First-principles data

| Formula | Symmetry | System | Method | Remark | Result |
|---|---|---|---|---|---|
| bare Co(0001) slab | - | Cl atom (in Cl2Mo; bonded to Mo, and to Co of the surface; one of 2 alike) of the adsorbed product of the step MoCl3* → MoCl2* + Cl* (earlier: MoCl5 dissociates at its bond to Cl, then the fragment gives Cl to the face), at a coverage of 1.19/nm² | r2SCAN+rVV10 | the product may have lower forms | bond distance R(Cl–Mo) 2.30 Å; Cl–Co bond length to the surface 2.63 Å; Δz above the uppermost heavy atom of the adsorbate-free surface 2.7 Å |
| Ru | P63/mmc, hexagonal | random distribution of Ta on the Ru sublattice, c = 6.2/100 per lattice site, no phonons, direction-averaged | LDA + Kubo-Greenwood on PBEsol geometries | - | residual electrical resistivity 17.9 uOhm cm; residual resistivity per unit defect concentration 2.9 μΩ cm per % of sites |
| TiSi2 | Fddd | free-standing 1.24 nm thick (010) film, with a the shortest axis and c the longest, 18 atomic layers, both faces Si-terminated and cut 0.72 Å above the next Ti layer, with 4.9 Cl atoms/nm² adsorbed in an ordered layer on the top face | r2SCAN | - | adsorption height of Cl relative to the highest film atom 1.60 Å; shortest Cl(ads)–Ti interatomic distance 2.36 Å; shortest Cl(ads)–Si interatomic distance 2.49 Å |
| aqueous cleavage of the In-O bond of In(OH)2(H2O)-OSn(OH)3 (a cluster model of an oxide of In, Ga, Zn or Sn, such as IGZO or ITO) by oxalic acid | - | 1 M etchant, 3 more waters treated explicitly, bond from the metal to the incoming group forms first | PBE0-D3(BJ)/SMD//B3LYP-D4 | this method missed its lab check; includes the metal's uptake of water; the metal may hold too few waters; forms with a further bridge, which can be much lower, were left out | G(reactant complex) − G(separated reactants) at 25 °C -46.5 kJ/mol; ΔG of TS1 for In-O bond formation at 25 °C with respect to the separate reactants -18.4 kJ/mol; Gibbs free energy of the first intermediate (bond intact, new non-water ligand on the metal) relative to the separated reactants at 25 °C -109.3 kJ/mol; Gibbs free energy of the second intermediate (bond intact, new non-water ligand on the metal) relative to the separated reactants at 25 °C -139.2 kJ/mol; Gibbs energy ΔG of the post-reactive complex relative to the reactants at infinite separation (25 °C) -43.5 kJ/mol |
| 4H-SiC | - | complex formed by interstitial H and a S-for-C substitution, k configuration on the C sublattice, M(q = +3) = 0 μ_B, M(q = +2) = 1 μ_B | HISS | a lower electronic state was found; it has rearranged away from the named sites; one charge is never the lowest (negative U); the pair isn't bound at some charges; one vibration describes it poorly; such barriers missed their lab check, and real ones can be far lower | classical activation energy for hole capture at charge +2, from the CC diagram 0.19 eV |
| lone Au ad-atom directly on MgO(100), with no layer in between | - | - | r2SCAN+rVV10 | - | d_min(adatom–O) at the saddle point of the lowest-energy hopping path 2.71 Å; perpendicular height at the transition state for the most favourable hop, referenced to the clean surface's highest atom 2.26 Å; QTAIM (Bader) charge at the saddle point of the lowest-barrier hop -0.28 e; magnitude of the adatom's Hirshfeld magnetic moment (spin only) at the easiest hop's transition state 0.67 μ_B |
| CdTe | - | complex formed by interstitial H and a Na-for-Cd substitution, charge 0, C3v symmetry, local vibrational mode: the 2nd highest of 4, a bend or wag of H across its bond to Te, 2-fold degenerate | r2SCAN | - | mode frequency (harmonic) 380 cm⁻¹; harmonic wavenumber for a supercell of 64 lattice sites with single-k-point sampling 384 cm⁻¹; harmonic frequency with the defect's H replaced by D 272 cm⁻¹ |
| rhombohedral YOF | R-3m | interstitial Ar | HSE06 | a lower state may be missing; the carriers may be the host's own; a charge may not be stable; this method missed its lab check on levels | full width at half maximum of the emission band at 300 K for electron capture at charge +1 0.69 eV |
| gas-phase dissociative ionization e⁻ + AlH(SMe) → AlH + SMe⁺ (rearranged) + 2 e⁻ | - | - | r2SCAN-D4//ωB97X-D3(BJ) | not checked against measurements | 0 K thermochemical threshold energy 10.65 eV |
| adsorbate-free W(110) surface | - | ordered monolayer of C6H6O (R-OH → RO* + ½ H2, R = phenyl), molecular coverage 4.04 nm⁻², 2 per periodic cell | r2SCAN+rVV10 on rev-vdW-DF2 geometries | this kind of calculation missed its lab check; such changes were mostly too negative; a ring has leant over, and binds through its carbons | Φ_coated − Φ_uncoated -1.30 eV |
| chlorine interstitial defect in amorphous In-Ga-Zn oxide of metal composition In:Ga:Zn = 1:3:2 | - | avg. over sites | DD-PBE0 + transition-state theory with r2SCAN prefactors | a learned potential made the glass; not checked against measurements; a lower hop is often missed; one hop doesn't show how mobile it is | decimal logarithm of the per-second rate for Cl hopping to another site over the lowest barrier, charge -1, at 100 °C -5.5; decimal logarithm of the per-second rate for Cl hopping to another site over the lowest barrier, charge -1, at 250 °C -0.2; decimal logarithm of the per-second rate for Cl hopping to another site over the lowest barrier, charge -1, at 400 °C 2.7 |
| amorphous SiO2 of ordinary density, built by bond switching | - | reaction Si-O + HBr → Si-Br + H-O of one molecule with one Si-O bond, at one 1.6 Å bond picked as typical, with the attacked Si bonded to 4 O, and the leaving O to 2 Si at an angle of 147° to the bond | PBE0-D3(BJ) on r2SCAN+rVV10 geometries | the glass is a bond-switching model; the highest of 3 saddles; the attacked bond doesn't fully break; a higher saddle may lie on the way | theoretical Eg(Γ) at the transition state 5.06 eV |
| In-Zn-O in the amorphous phase (In:Zn at. ratio 2:1) | - | O atom (bonded to 4 In; 3.71 Å from the defect) at interstitial H (charge -1; as a hydroxyl; nearest metals Zn at 2.4 Å, Zn at 2.5 Å, In at 2.7 Å, In at 2.8 Å and In at 3.0 Å) | r2SCAN | not checked against measurements; a learned potential made the glass; metals trap two of the electrons, and in HSE06 such forms are almost never as stable as charge +1; includes a lasting rearrangement of the glass; without the cell's charged background, about 0.2 eV higher per unit of positive charge; with the core hole its sign may differ | initial-state ΔBE(O 1s) vs. the O mean in the defect-free film -0.10 eV; initial-state oxygen 1s core-electron binding energy minus that of the same atom without the defect 0.12 eV |
| amorphous In-Ga-Zn oxide (In:Ga:Zn = 1:1:2) | - | Zn atom (with a share of the trapped electrons; neighbours O at 1.97 and 2.09 Å; nearest metal Ga at 2.42 Å; 1.5 Å from the defect) at an O vacancy with one H 3.4 Å away (charge -1; as H on metal; the missing O was bonded to 1 Ga and 3 Zn; the metals nearest to the vacant site are Zn at 1.5 Å, Ga at 1.6 Å, Zn at 2.8 Å, Zn at 3.3 Å and Zn at 3.4 Å) | r2SCAN | not checked against measurements; a learned potential made the glass; metals trap two of the electrons, and in HSE06 such forms are almost never as stable as charge +1; without the cell's charged background, about 0.2 eV higher per unit of positive charge; with the core hole its sign may differ | initial-state ΔBE(Zn 1s) vs. the Zn mean in the defect-free film 1.14 eV; initial-state zinc 1s core-electron binding energy minus that of the same atom without the defect 1.04 eV |
| HfF4 (-111) surface | - | ligand transfer F* + Si(CH3)4 → CH3* + SiF(CH3)3, which hands CH3 to a top Hf atom (originally bonded to 6 F), lateral cell area of 1.78 nm² | r2SCAN+rVV10 | - | r(C-Hf) at the TS, bond formed 2.31 Å; r(Si-F) at the TS, bond formed 1.96 Å; Si-C separation at the saddle point (bond broken in the reaction) 2.46 Å; F-Hf separation at the saddle point (bond broken in the reaction) 2.01 Å; lower bound on ν‡, the imaginary frequency at the saddle point 185 cm⁻¹ |
| HfZrO4 | Pc | Al on Zr's site next to Al on Zr's site, polar orthorhombic phase, Hf and Zr in alternate (001) planes, charge -1, spin 1/2, about C1 symmetry, nucleus: Zr with 7 O at 2.04 to 2.32 Å, 3.55 Å from the atom with the most spin | PBEsol on HSE06 geometries | this charge is never the stable one; the isotropic part is numerically unsure by about 3 MHz; the isotropic part lacks core polarization | isotropic component of the ⁹¹Zr hyperfine tensor 5.26 MHz |
| Al(N(CH3)2)(acac)* dissociation into Al(acac)* and N(CH3)2* on Al/Ru-terminated RuAl(110) | - | acac: acetylacetonate | r2SCAN+rVV10//rev-vdW-DF2 | the same calculation in rev-vdW-DF2 missed its lab check; the slab's lower magnetic state isn't used | activation energy from the adsorbed reactant 0.76 eV |
| GaAs | - | complex formed by a Si-for-As substitution and a Se-for-As substitution, charge 0, Cs symmetry, local vibrational mode: the 2nd highest of 3 | r2SCAN | - | Δω_harm (²⁸Si→³⁰Si at defect Si) -10.7 cm⁻¹ |
| phosphorus-doped SnO2 (P42/mnm) with [P_Sn] = 5.7×10²⁰ cm⁻³ (2.08% of that sublattice) | - | without spin-orbit coupling, periodic arrangement of neutral dopant atoms, undoped bulk r2SCAN cell dimensions | r2SCAN | the same calculation in HSE06 missed its lab check | theoretical band-gap change ΔEg for jellium electron doping of the pure host to the same carrier concentration -0.003 eV; shift of the absorption edge to higher energy in the dopant-free host with the same number of extra electrons in jellium 1.026 eV; m*_opt (undoped host + jellium, same electron concentration) 0.344 m₀; Drude plasma frequency of the pristine host with the same electron concentration and a uniform compensating background 1.52 eV |
| otherwise H-covered Si(110) | - | band of the bend of SiH bonded to Ge and two Si (2 modes per cell) at the reacting site after the step SiH2Cl2(g) → SiH2Cl* + Cl* (at two bonded surface atoms (bare Si and bare Ge)), 1.3 nm² cell | PBEsol | not checked against measurements; the product may have lower forms; rough, from few k-points | infrared band strength per cell, summed over the two in-plane axes 470 km/mol |
| β-Si3N4(0001) with 6.0 NH2 and 6.0 NH per nm² | - | band of the antisymmetric Si-N stretch of N bonded to Hf and two Si (one mode per cell) at the reacting site before the step N-HfCl2(NH2)* + NH3 → N-HfCl(NH2)2* + HCl (earlier: HfCl4 binds at N-H and loses Cl as HCl, then NH3 replaces the grafted group's Cl with NH2, releasing HCl), 1.5 nm² cell | r2SCAN+rVV10 | not checked against measurements | absolute IR intensity A per cell (E-field perpendicular to the surface) 46 km/mol |
| second intermediate in the aqueous cleavage of the Si-H bond of Si-H at a corner of a ten-atom cage cut from silicon and capped with H, as on a (111) face (a cluster model of silicon) by OH⁻ with N(CH3)4⁺ | - | 3 further explicit waters, etchant at 1 mol/L, its parts already together, associative path; at this point: with the bond broken and a new group on the center | ωB97M-V/SMD//B3LYP-D4 | - | partial charge on the central Si from IAO population analysis 0.54 e; partial charge on the leaving hydrogen from intrinsic atomic orbital analysis -0.48 e; Wiberg index of the Si–O bond just formed 0.78 |
| W-doped Zn2SnO4 (P4122), 25% W_Sn, 3.1×10²¹ cm⁻³ | - | without spin-orbit coupling, periodic arrangement of neutral dopant atoms, undoped bulk r2SCAN cell dimensions | r2SCAN | not checked against measurements; dopant states pin the Fermi level, so the carrier count is an estimate | average position of the lowest majority-spin W d state in the conduction band above E_VBM 2.54 eV; minimum energy of the lowest spin-majority W d level in the CB, measured from the valence band maximum 2.33 eV; top of the lowest spin-majority W d-derived band in the CB, measured from the VBM 2.70 eV; occupancy f of the lowest W-d level in the CB (majority spin) 97 %; PDOS weight on W of the lowest majority-spin W-d conduction-band level 73 % |
| gaseous Sn(iPr)(NMe2)3 | - | name: tris(dimethylamido)(isopropyl)tin | G0W0@ωB97X-D3(BJ)//ωB97X-D3(BJ) | not checked against measurements | negative of the energy of occupied level 2 relative to vacuum, counted from the highest, degenerate levels grouped 8.6 eV; negative of the energy of occupied level 3 relative to vacuum, counted from the highest, degenerate levels grouped 9.9 eV; negative of the energy of occupied level 4 relative to vacuum, counted from the highest, degenerate levels grouped 10.9 eV; negative of the energy of occupied level 5 relative to vacuum, counted from the highest, degenerate levels grouped 11.3 eV; negative of the energy of occupied level 6 relative to vacuum, counted from the highest, degenerate levels grouped 12.3 eV; negative of the energy of occupied level 7 relative to vacuum, counted from the highest, degenerate levels grouped 12.3 eV |